Calculations on rhombohedral Cd5S3SeTe (R3m, rhombohedral) (pressure: 4 GPa) with DFT-r2SCAN yield a volume per atom of 21 Å3/atom.